Relaxed structures from a DFT study of SiMe3(NHSiMe3) adsorbed on bare wurtzite ZnO(10-10)

They can include metastable forms and reference structures, such as a clean host or a free molecule. Learned potentials proposed many of the starting structures, and made any amorphous part.

A slab (C6H19NO88Si2Zn88), relaxed in r2SCAN+rVV10 with the first 88 atoms held:
204
Lattice="14.2002 0 0 -4.99 12.9838 0 0 0 33" pbc="T T F"
O 3.46 1.016 5
O 9.461 2.196 5
O 1.262 3.377 5
O 7.263 4.557 5
O -0.936 5.737 5
O 5.065 6.918 5
O 11.066 8.098 5
O 2.867 9.278 5
O 8.868 10.459 5
O 0.668 11.639 5
O 6.67 12.819 5
Zn 12.986 1.065 5.344
Zn 4.787 2.246 5.344
Zn 10.788 3.426 5.344
Zn 2.588 4.606 5.344
Zn 8.589 5.787 5.344
Zn 0.39 6.967 5.344
Zn 6.391 8.148 5.344
Zn -1.808 9.328 5.344
Zn 4.193 10.508 5.344
Zn -4.006 11.688 5.344
Zn 1.995 12.869 5.344
Zn 10.117 0.603 5.815
Zn 1.917 1.783 5.815
Zn 7.918 2.964 5.815
Zn -0.281 4.144 5.815
Zn 5.72 5.324 5.815
Zn -2.479 6.505 5.815
Zn 3.522 7.685 5.815
Zn 9.523 8.865 5.815
Zn 1.324 10.046 5.815
Zn 7.325 11.226 5.815
Zn -0.875 12.406 5.815
O 0.483 0.443 5.964
O 6.484 1.623 5.964
O 12.485 2.803 5.964
O 4.286 3.984 5.964
O 10.287 5.164 5.964
O 2.088 6.344 5.964
O 8.089 7.525 5.964
O -0.11 8.705 5.964
O 5.891 9.885 5.964
O -2.308 11.066 5.964
O 3.693 12.246 5.964
O 10.58 1.04 7.765
O 2.381 2.22 7.765
O 8.382 3.401 7.765
O 0.182 4.581 7.765
O 6.184 5.761 7.765
O -2.016 6.942 7.765
O 3.985 8.122 7.765
O 9.986 9.303 7.765
O 1.787 10.483 7.765
O 7.788 11.663 7.765
O -0.411 12.844 7.765
Zn 0.013 0.011 7.878
Zn 6.014 1.191 7.878
Zn 12.015 2.372 7.878
Zn 3.816 3.552 7.878
Zn 9.817 4.732 7.878
Zn 1.617 5.912 7.878
Zn 7.619 7.093 7.878
Zn -0.581 8.273 7.878
Zn 5.42 9.454 7.878
Zn -2.779 10.634 7.878
Zn 3.222 11.814 7.878
Zn 3.03 0.621 8.675
Zn 9.03 1.801 8.675
Zn 0.831 2.982 8.675
Zn 6.832 4.162 8.675
Zn -1.367 5.343 8.675
Zn 4.634 6.523 8.675
Zn 10.635 7.703 8.675
Zn 2.436 8.883 8.675
Zn 8.437 10.064 8.675
Zn 0.238 11.244 8.675
Zn 6.239 12.425 8.675
O 7.588 0.453 8.758
O -0.611 1.634 8.758
O 5.39 2.814 8.758
O 11.391 3.994 8.758
O 3.191 5.175 8.758
O 9.192 6.355 8.758
O 0.993 7.535 8.758
O 6.994 8.716 8.758
O -1.205 9.896 8.758
O 4.796 11.076 8.758
O -3.403 12.257 8.758
Zn 7.134 0.039 10.643
O 3.492 1.052 10.559
Zn 13.136 1.199 10.638
O 9.491 2.219 10.56
Zn 4.937 2.402 10.645
O 1.286 3.413 10.555
Zn 10.936 3.573 10.645
O 7.286 4.58 10.557
Zn 2.732 4.757 10.641
O -0.944 5.786 10.569
Zn 8.735 5.925 10.636
O 5.092 6.947 10.558
Zn 0.512 7.113 10.638
O -3.107 8.124 10.552
Zn 6.549 8.287 10.643
O 2.886 9.313 10.56
Zn -1.674 9.461 10.628
O 8.916 10.448 10.571
Zn 4.338 10.654 10.639
O 0.698 11.676 10.556
Zn -3.863 11.811 10.637
O 6.704 12.836 10.556
Zn 10.118 0.594 11.431
Zn 1.911 1.79 11.426
Zn 7.926 2.969 11.445
Zn -0.301 4.158 11.42
Zn 5.727 5.332 11.445
Zn 3.517 7.686 11.425
Zn 1.317 10.057 11.437
Zn 7.336 11.203 11.421
Zn -0.872 12.414 11.433
O 0.494 0.439 11.546
O 12.49 2.799 11.542
O 2.074 6.362 11.542
Zn 11.68 6.527 11.509
Zn 9.545 8.822 11.51
O 5.885 9.889 11.54
O 6.483 1.635 11.559
O 4.283 4.001 11.557
O 10.273 5.161 11.551
O 8.084 7.514 11.553
O -0.12 8.725 11.562
O -2.296 11.069 11.555
O 3.687 12.25 11.556
O 10.585 1.015 13.345
O 2.378 2.225 13.345
O 0.185 4.583 13.324
O 3.977 8.12 13.34
O 7.793 11.647 13.326
O 8.391 3.416 13.354
O 6.207 5.764 13.356
O -2.071 6.954 13.393
O 10.014 9.229 13.399
O 1.764 10.494 13.36
O -0.408 12.832 13.356
Zn 0.014 0.001 13.483
Zn 6.019 1.197 13.504
Zn 12.018 2.361 13.485
Zn 3.811 3.571 13.502
Zn 9.824 4.792 13.506
Zn 1.616 5.927 13.479
Zn 7.687 7.091 13.506
Zn -0.625 8.266 13.466
Zn 5.43 9.448 13.482
Zn -2.796 10.602 13.454
Zn 3.22 11.826 13.505
Zn 2.878 0.487 13.94
Zn 0.665 2.845 13.938
Zn 2.286 8.75 13.942
Zn 6.091 12.252 13.943
Zn 8.899 1.677 13.955
Zn 6.685 4.017 13.965
Zn -1.517 5.208 13.975
Zn 4.508 6.387 13.954
Zn 8.32 9.909 13.968
Zn 0.06 11.09 13.979
O 7.571 0.445 14.32
O 13.566 1.593 14.314
O 5.352 2.791 14.319
O 11.35 3.946 14.285
O 3.161 5.175 14.315
O 0.946 7.533 14.301
O 6.962 8.675 14.292
O 4.757 11.035 14.315
O -3.414 12.215 14.299
O 9.194 6.35 14.388
O -1.26 9.857 14.392
Zn 10.585 7.624 14.477
H -0.387 6.347 15.503
H 9.645 10.999 15.66
H -2.331 9.123 15.851
H 8.124 10.022 16.03
H -1.798 5.292 16.101
N -2.894 8.389 16.328
C -0.99 5.994 16.351
C 9.06 10.455 16.414
H 0.16 8.946 16.694
H 8.528 7.248 16.839
H -0.301 5.448 17.003
H 8.74 11.216 17.132
Si -1.677 7.455 17.28
Si 10.007 9.128 17.33
C -0.276 8.624 17.645
C 8.787 7.791 17.755
H 7.871 8.251 18.135
H 0.508 8.123 18.217
H -0.589 9.511 18.197
H -2.905 10.906 18.439
H 11.102 5.868 18.534
H 9.132 7.069 18.493
C -2.411 6.67 18.811
C -3.449 10.027 18.796
H -1.576 6.205 19.342
H -2.772 9.447 19.421
H 9.94 10.39 19.433
H 11.281 7.328 19.511

A slab (C6H19NO88Si2Zn88), relaxed in r2SCAN+rVV10 with the first 88 atoms held:
204
Lattice="14.2002 0 0 -4.99 12.9838 0 0 0 33" pbc="T T F"
O 3.46 1.016 5
O 9.461 2.196 5
O 1.262 3.377 5
O 7.263 4.557 5
O -0.936 5.737 5
O 5.065 6.918 5
O 11.066 8.098 5
O 2.867 9.278 5
O 8.868 10.459 5
O 0.668 11.639 5
O 6.67 12.819 5
Zn 12.986 1.065 5.344
Zn 4.787 2.246 5.344
Zn 10.788 3.426 5.344
Zn 2.588 4.606 5.344
Zn 8.589 5.787 5.344
Zn 0.39 6.967 5.344
Zn 6.391 8.148 5.344
Zn -1.808 9.328 5.344
Zn 4.193 10.508 5.344
Zn -4.006 11.688 5.344
Zn 1.995 12.869 5.344
Zn 10.117 0.603 5.815
Zn 1.917 1.783 5.815
Zn 7.918 2.964 5.815
Zn -0.281 4.144 5.815
Zn 5.72 5.324 5.815
Zn -2.479 6.505 5.815
Zn 3.522 7.685 5.815
Zn 9.523 8.865 5.815
Zn 1.324 10.046 5.815
Zn 7.325 11.226 5.815
Zn -0.875 12.406 5.815
O 0.483 0.443 5.964
O 6.484 1.623 5.964
O 12.485 2.803 5.964
O 4.286 3.984 5.964
O 10.287 5.164 5.964
O 2.088 6.344 5.964
O 8.089 7.525 5.964
O -0.11 8.705 5.964
O 5.891 9.885 5.964
O -2.308 11.066 5.964
O 3.693 12.246 5.964
O 10.58 1.04 7.765
O 2.381 2.22 7.765
O 8.382 3.401 7.765
O 0.182 4.581 7.765
O 6.184 5.761 7.765
O -2.016 6.942 7.765
O 3.985 8.122 7.765
O 9.986 9.303 7.765
O 1.787 10.483 7.765
O 7.788 11.663 7.765
O -0.411 12.844 7.765
Zn 0.013 0.011 7.878
Zn 6.014 1.191 7.878
Zn 12.015 2.372 7.878
Zn 3.816 3.552 7.878
Zn 9.817 4.732 7.878
Zn 1.617 5.912 7.878
Zn 7.619 7.093 7.878
Zn -0.581 8.273 7.878
Zn 5.42 9.454 7.878
Zn -2.779 10.634 7.878
Zn 3.222 11.814 7.878
Zn 3.03 0.621 8.675
Zn 9.03 1.801 8.675
Zn 0.831 2.982 8.675
Zn 6.832 4.162 8.675
Zn -1.367 5.343 8.675
Zn 4.634 6.523 8.675
Zn 10.635 7.703 8.675
Zn 2.436 8.883 8.675
Zn 8.437 10.064 8.675
Zn 0.238 11.244 8.675
Zn 6.239 12.425 8.675
O 7.588 0.453 8.758
O -0.611 1.634 8.758
O 5.39 2.814 8.758
O 11.391 3.994 8.758
O 3.191 5.175 8.758
O 9.192 6.355 8.758
O 0.993 7.535 8.758
O 6.994 8.716 8.758
O -1.205 9.896 8.758
O 4.796 11.076 8.758
O -3.403 12.257 8.758
Zn 7.133 0.033 10.646
O 3.484 1.04 10.557
Zn 13.13 1.216 10.641
O 9.453 2.245 10.57
Zn 4.933 2.385 10.636
O 1.289 3.406 10.558
Zn 10.909 3.572 10.638
O 7.29 4.582 10.552
Zn 2.746 4.746 10.644
O -0.917 5.772 10.56
Zn 8.723 5.919 10.628
O 5.113 6.906 10.571
Zn 0.535 7.113 10.639
O -3.105 8.135 10.556
Zn 6.534 8.27 10.636
O 2.901 9.296 10.556
Zn -1.658 9.482 10.643
O 8.899 10.496 10.559
Zn 4.343 10.643 10.639
O 0.699 11.662 10.56
Zn -3.855 11.846 10.645
O 6.693 12.857 10.556
Zn 10.096 0.618 11.422
Zn 1.925 1.792 11.445
Zn -0.287 4.145 11.425
Zn -2.485 6.516 11.437
Zn 3.533 7.663 11.42
Zn 9.525 8.874 11.432
Zn 1.326 10.037 11.432
Zn 7.318 11.233 11.425
Zn -0.866 12.413 11.446
O 12.471 2.821 11.542
Zn 7.877 2.987 11.511
Zn 5.743 5.281 11.511
O 2.082 6.348 11.54
O 5.901 9.882 11.545
O 3.697 12.242 11.543
O 0.481 0.461 11.557
O 6.47 1.621 11.553
O 4.281 3.973 11.554
O 10.278 5.184 11.561
O 8.101 7.528 11.553
O -0.116 8.709 11.556
O -2.309 11.079 11.558
O 10.582 1.043 13.326
O 0.173 4.579 13.34
O 3.989 8.108 13.325
O 1.793 10.459 13.345
O 7.785 11.67 13.344
O 2.405 2.224 13.356
O 8.326 3.413 13.395
O 6.211 5.69 13.399
O -2.038 6.952 13.36
O 9.99 9.292 13.355
O -0.402 12.861 13.355
Zn 0.008 0.032 13.502
Zn 6.021 1.254 13.508
Zn 12.013 2.386 13.48
Zn 3.886 3.55 13.508
Zn 9.773 4.725 13.465
Zn 1.626 5.908 13.482
Zn 7.601 7.063 13.452
Zn -0.583 8.286 13.505
Zn 5.421 9.445 13.482
Zn -2.773 10.641 13.503
Zn 3.226 11.805 13.485
Zn -1.518 5.208 13.942
Zn 2.288 8.712 13.943
Zn 8.286 9.932 13.938
Zn 6.072 12.289 13.938
Zn 2.882 0.476 13.965
Zn 8.879 1.668 13.98
Zn 0.706 2.847 13.954
Zn 4.516 6.369 13.966
Zn 10.459 7.551 13.977
Zn 0.106 11.122 13.955
O 7.546 0.405 14.287
O 13.558 1.636 14.315
O 11.342 3.992 14.303
O 3.158 5.135 14.291
O 0.955 7.494 14.315
O 6.984 8.676 14.297
O -1.221 9.889 14.319
O 4.774 11.036 14.315
O -3.442 12.235 14.319
O 5.394 2.812 14.39
O 9.137 6.319 14.387
Zn 6.784 4.088 14.48
H 10.006 2.787 15.513
H 5.832 7.47 15.647
H 8.079 5.593 15.834
H 4.329 6.466 16.029
H 8.57 1.769 16.113
N 7.517 4.866 16.323
C 9.393 2.453 16.362
C 5.258 6.922 16.405
H 10.588 5.392 16.615
H 4.742 3.74 16.918
H 10.067 1.896 17.02
H 4.925 7.682 17.119
Si 8.744 3.944 17.273
Si 6.236 5.625 17.331
C 10.164 5.105 17.581
C 5.028 4.298 17.817
H 9.869 6.012 18.112
H 10.951 4.611 18.156
H 4.123 4.766 18.213
H 7.546 7.435 18.355
H 7.348 2.398 18.608
H 5.391 3.588 18.558
C 8.041 3.208 18.843
C 7.011 6.568 18.753
H 8.887 2.759 19.372
H 7.704 6.008 19.378
H 6.216 6.951 19.398
H 7.548 3.89 19.532

A slab (C6H19NO88Si2Zn88), relaxed in r2SCAN+rVV10 with the first 88 atoms held:
204
Lattice="14.2002 0 0 -4.99 12.9838 0 0 0 33" pbc="T T F"
O 3.46 1.016 5
O 9.461 2.196 5
O 1.262 3.377 5
O 7.263 4.557 5
O -0.936 5.737 5
O 5.065 6.918 5
O 11.066 8.098 5
O 2.867 9.278 5
O 8.868 10.459 5
O 0.668 11.639 5
O 6.67 12.819 5
Zn 12.986 1.065 5.344
Zn 4.787 2.246 5.344
Zn 10.788 3.426 5.344
Zn 2.588 4.606 5.344
Zn 8.589 5.787 5.344
Zn 0.39 6.967 5.344
Zn 6.391 8.148 5.344
Zn -1.808 9.328 5.344
Zn 4.193 10.508 5.344
Zn -4.006 11.688 5.344
Zn 1.995 12.869 5.344
Zn 10.117 0.603 5.815
Zn 1.917 1.783 5.815
Zn 7.918 2.964 5.815
Zn -0.281 4.144 5.815
Zn 5.72 5.324 5.815
Zn -2.479 6.505 5.815
Zn 3.522 7.685 5.815
Zn 9.523 8.865 5.815
Zn 1.324 10.046 5.815
Zn 7.325 11.226 5.815
Zn -0.875 12.406 5.815
O 0.483 0.443 5.964
O 6.484 1.623 5.964
O 12.485 2.803 5.964
O 4.286 3.984 5.964
O 10.287 5.164 5.964
O 2.088 6.344 5.964
O 8.089 7.525 5.964
O -0.11 8.705 5.964
O 5.891 9.885 5.964
O -2.308 11.066 5.964
O 3.693 12.246 5.964
O 10.58 1.04 7.765
O 2.381 2.22 7.765
O 8.382 3.401 7.765
O 0.182 4.581 7.765
O 6.184 5.761 7.765
O -2.016 6.942 7.765
O 3.985 8.122 7.765
O 9.986 9.303 7.765
O 1.787 10.483 7.765
O 7.788 11.663 7.765
O -0.411 12.844 7.765
Zn 0.013 0.011 7.878
Zn 6.014 1.191 7.878
Zn 12.015 2.372 7.878
Zn 3.816 3.552 7.878
Zn 9.817 4.732 7.878
Zn 1.617 5.912 7.878
Zn 7.619 7.093 7.878
Zn -0.581 8.273 7.878
Zn 5.42 9.454 7.878
Zn -2.779 10.634 7.878
Zn 3.222 11.814 7.878
Zn 3.03 0.621 8.675
Zn 9.03 1.801 8.675
Zn 0.831 2.982 8.675
Zn 6.832 4.162 8.675
Zn -1.367 5.343 8.675
Zn 4.634 6.523 8.675
Zn 10.635 7.703 8.675
Zn 2.436 8.883 8.675
Zn 8.437 10.064 8.675
Zn 0.238 11.244 8.675
Zn 6.239 12.425 8.675
O 7.588 0.453 8.758
O -0.611 1.634 8.758
O 5.39 2.814 8.758
O 11.391 3.994 8.758
O 3.191 5.175 8.758
O 9.192 6.355 8.758
O 0.993 7.535 8.758
O 6.994 8.716 8.758
O -1.205 9.896 8.758
O 4.796 11.076 8.758
O -3.403 12.257 8.758
Zn 7.13 0.027 10.64
O 3.489 1.047 10.558
Zn 13.122 1.209 10.636
O 9.492 2.221 10.559
Zn 4.928 2.395 10.639
O 1.29 3.408 10.561
Zn 10.937 3.569 10.642
O 7.289 4.586 10.558
Zn 2.733 4.754 10.645
O -0.917 5.769 10.563
Zn 8.737 5.933 10.642
O 5.088 6.948 10.559
Zn 0.535 7.107 10.641
O -3.119 8.126 10.562
Zn 6.535 8.294 10.64
O 2.888 9.31 10.56
Zn -1.666 9.456 10.629
O 8.896 10.478 10.561
Zn 4.337 10.653 10.642
O 0.692 11.671 10.56
Zn -3.868 11.829 10.634
O 6.698 12.837 10.562
Zn 10.117 0.598 11.438
Zn 1.919 1.782 11.446
Zn 7.918 2.965 11.432
Zn -0.286 4.145 11.438
Zn 5.718 5.328 11.439
Zn 3.518 7.691 11.441
Zn 1.313 10.05 11.44
O 0.479 0.455 11.531
O 6.482 1.632 11.545
Zn -2.494 6.511 11.451
O 8.079 7.527 11.548
Zn 9.513 8.863 11.475
O -2.304 11.067 11.521
Zn 7.327 11.209 11.453
Zn -0.881 12.412 11.45
O 12.483 2.807 11.559
O 4.284 3.993 11.559
O 10.283 5.165 11.552
O 2.084 6.354 11.561
O -0.116 8.709 11.554
O 5.881 9.889 11.555
O 3.688 12.253 11.556
O 8.376 3.388 13.349
O 1.788 10.475 13.35
O 10.578 1.032 13.356
O 2.377 2.22 13.355
O 0.177 4.582 13.355
O 6.182 5.763 13.352
O -2.026 6.947 13.359
O 3.991 8.124 13.355
O 9.986 9.285 13.373
Zn -2.774 10.63 13.427
O 7.788 11.653 13.353
O -0.419 12.843 13.355
Zn 0.006 0.021 13.459
Zn 6.009 1.202 13.474
Zn 12.016 2.371 13.507
Zn 3.812 3.558 13.505
Zn 9.813 4.733 13.495
Zn 1.613 5.921 13.509
Zn 7.622 7.116 13.492
Zn -0.581 8.278 13.487
Zn 5.442 9.459 13.506
Zn 3.227 11.812 13.5
Zn 8.875 1.649 13.959
Zn 0.678 2.84 13.965
Zn 6.681 4.025 13.963
Zn -1.527 5.205 13.963
Zn 4.483 6.382 13.965
Zn 2.291 8.738 13.967
Zn 0.128 11.135 14.026
Zn 6.094 12.274 13.967
Zn 2.897 0.506 14.057
Zn 10.485 7.559 14.069
Zn 8.33 9.961 14.117
O -3.432 12.223 14.24
O 7.543 0.423 14.314
O 13.562 1.6 14.325
O 5.36 2.787 14.325
O 11.357 3.966 14.321
O 3.158 5.153 14.327
O 9.139 6.309 14.317
O 0.956 7.519 14.331
O 6.979 8.7 14.33
O -1.228 9.89 14.311
O 4.765 11.048 14.329
H 9.563 11.03 15.583
H -2.601 8.309 15.762
H 3.976 1.102 15.89
H 0.935 12.317 15.851
H -1.688 10.391 16.037
H 2.29 0.679 16.418
H 10.056 7.651 16.473
H 8.439 9.847 16.45
C 9.217 10.617 16.545
H 0.853 10.692 16.622
C 3.34 0.757 16.724
C 10.995 8.177 16.676
C 0.688 11.765 16.771
N -2.007 10.746 16.953
H 8.775 11.463 17.079
H -2.602 7.536 17.324
H 3.401 1.575 17.448
Si -3.443 9.908 17.379
Si -1.049 12.087 17.435
H 1.456 12.102 17.473
C -3.727 9.865 19.22
C -1.029 12.246 19.294
H 9.602 9.247 19.451
H 4.627 0.072 19.6
H -3.922 10.863 19.62
H -2.867 9.451 19.749
H -2.022 12.475 19.687
H -0.686 11.325 19.769

A slab (C6H19NO88Si2Zn88), relaxed in r2SCAN+rVV10 with the first 88 atoms held:
204
Lattice="14.2002 0 0 -4.99 12.9838 0 0 0 33" pbc="T T F"
O 3.46 1.016 5
O 9.461 2.196 5
O 1.262 3.377 5
O 7.263 4.557 5
O -0.936 5.737 5
O 5.065 6.918 5
O 11.066 8.098 5
O 2.867 9.278 5
O 8.868 10.459 5
O 0.668 11.639 5
O 6.67 12.819 5
Zn 12.986 1.065 5.344
Zn 4.787 2.246 5.344
Zn 10.788 3.426 5.344
Zn 2.588 4.606 5.344
Zn 8.589 5.787 5.344
Zn 0.39 6.967 5.344
Zn 6.391 8.148 5.344
Zn -1.808 9.328 5.344
Zn 4.193 10.508 5.344
Zn -4.006 11.688 5.344
Zn 1.995 12.869 5.344
Zn 10.117 0.603 5.815
Zn 1.917 1.783 5.815
Zn 7.918 2.964 5.815
Zn -0.281 4.144 5.815
Zn 5.72 5.324 5.815
Zn -2.479 6.505 5.815
Zn 3.522 7.685 5.815
Zn 9.523 8.865 5.815
Zn 1.324 10.046 5.815
Zn 7.325 11.226 5.815
Zn -0.875 12.406 5.815
O 0.483 0.443 5.964
O 6.484 1.623 5.964
O 12.485 2.803 5.964
O 4.286 3.984 5.964
O 10.287 5.164 5.964
O 2.088 6.344 5.964
O 8.089 7.525 5.964
O -0.11 8.705 5.964
O 5.891 9.885 5.964
O -2.308 11.066 5.964
O 3.693 12.246 5.964
O 10.58 1.04 7.765
O 2.381 2.22 7.765
O 8.382 3.401 7.765
O 0.182 4.581 7.765
O 6.184 5.761 7.765
O -2.016 6.942 7.765
O 3.985 8.122 7.765
O 9.986 9.303 7.765
O 1.787 10.483 7.765
O 7.788 11.663 7.765
O -0.411 12.844 7.765
Zn 0.013 0.011 7.878
Zn 6.014 1.191 7.878
Zn 12.015 2.372 7.878
Zn 3.816 3.552 7.878
Zn 9.817 4.732 7.878
Zn 1.617 5.912 7.878
Zn 7.619 7.093 7.878
Zn -0.581 8.273 7.878
Zn 5.42 9.454 7.878
Zn -2.779 10.634 7.878
Zn 3.222 11.814 7.878
Zn 3.03 0.621 8.675
Zn 9.03 1.801 8.675
Zn 0.831 2.982 8.675
Zn 6.832 4.162 8.675
Zn -1.367 5.343 8.675
Zn 4.634 6.523 8.675
Zn 10.635 7.703 8.675
Zn 2.436 8.883 8.675
Zn 8.437 10.064 8.675
Zn 0.238 11.244 8.675
Zn 6.239 12.425 8.675
O 7.588 0.453 8.758
O -0.611 1.634 8.758
O 5.39 2.814 8.758
O 11.391 3.994 8.758
O 3.191 5.175 8.758
O 9.192 6.355 8.758
O 0.993 7.535 8.758
O 6.994 8.716 8.758
O -1.205 9.896 8.758
O 4.796 11.076 8.758
O -3.403 12.257 8.758
O 7.297 4.591 10.54
Zn 7.125 0.042 10.638
O 3.482 1.048 10.55
Zn 13.128 1.212 10.638
O 9.447 2.24 10.578
Zn 4.923 2.378 10.615
O 1.304 3.384 10.572
Zn 10.919 3.559 10.637
Zn 2.741 4.737 10.641
O -0.903 5.757 10.56
Zn 8.735 5.938 10.641
O 5.095 6.921 10.564
Zn 0.542 7.103 10.643
O -3.106 8.116 10.561
Zn 6.523 8.286 10.639
O 2.902 9.301 10.558
Zn -1.656 9.458 10.638
O 8.889 10.494 10.557
Zn 4.335 10.661 10.643
O 0.691 11.68 10.559
Zn -3.861 11.835 10.637
O 6.681 12.858 10.564
Zn 10.097 0.621 11.443
Zn -0.275 4.131 11.437
Zn -2.486 6.486 11.435
Zn 3.528 7.674 11.438
Zn 9.518 8.869 11.431
Zn 1.326 10.051 11.418
Zn 7.315 11.231 11.435
O 0.479 0.454 11.534
Zn 1.936 1.763 11.495
Zn 7.898 3.024 11.515
Zn 5.751 5.302 11.475
O 8.082 7.54 11.541
O -0.099 8.709 11.55
O -2.308 11.063 11.524
Zn -0.9 12.419 11.451
O 6.473 1.655 11.559
O 12.476 2.811 11.55
O 4.299 3.963 11.566
O 10.276 5.157 11.552
O 2.093 6.338 11.553
O 5.883 9.894 11.55
O 3.679 12.262 11.556
O 6.19 5.685 13.346
O -1.997 6.93 13.342
O 9.998 9.327 13.337
O 1.802 10.48 13.337
O 7.79 11.666 13.35
O -0.402 12.866 13.323
O 10.551 1.048 13.366
Zn 6.045 1.187 13.418
O 2.428 2.206 13.393
O 8.267 3.421 13.426
Zn 3.831 3.58 13.446
O 0.186 4.568 13.359
O 3.99 8.115 13.353
Zn 0.04 0.015 13.47
Zn 12.015 2.368 13.495
Zn 9.781 4.711 13.493
Zn 1.628 5.91 13.499
Zn 7.591 7.072 13.477
Zn -0.57 8.273 13.498
Zn 5.417 9.466 13.499
Zn -2.765 10.677 13.466
Zn 3.225 11.833 13.502
Zn 10.503 7.582 13.926
Zn 8.285 9.912 13.946
Zn 0.084 11.112 13.882
Zn 8.867 1.707 13.993
Zn 0.711 2.824 13.953
Zn -1.53 5.18 13.953
Zn 4.539 6.385 13.963
Zn 2.289 8.739 13.955
Zn 6.094 12.292 13.959
O 7.544 0.444 14.333
Zn 2.98 0.545 14.316
O 13.567 1.606 14.302
O 11.337 3.957 14.307
O 3.194 5.154 14.3
O 9.181 6.353 14.252
O 0.972 7.503 14.322
O 6.961 8.681 14.301
O -1.225 9.883 14.293
O 4.766 11.063 14.32
O -3.404 12.267 14.27
O 5.308 2.708 14.557
Zn 6.981 4.351 14.637
H 4.625 0.053 16.036
N 3.952 0.819 16.129
Si 4.951 2.314 16.137
H -2.942 11.282 16.349
H 0.763 1.064 16.353
H 2.991 3.806 16.365
C 7.252 5.102 16.43
H 7.143 6.188 16.355
H 6.927 0.947 16.595
H 8.285 4.915 16.736
C 3.924 3.647 16.911
H 4.456 4.598 16.877
C 6.483 1.829 17.066
H 7.236 2.615 17.076
H 6.592 4.744 17.22
C 1.266 1.28 17.301
H -1.469 10.923 17.258
C -2.407 11.484 17.279
H 1.409 2.359 17.384
Si 2.852 0.327 17.474
H 3.693 3.425 17.954
H 0.577 0.985 18.098
H 6.233 1.588 18.102
H -2.999 11.101 18.116
C 3.662 0.637 19.13
H 4.582 0.056 19.231
H 3.901 1.682 19.326
H 2.983 0.304 19.921
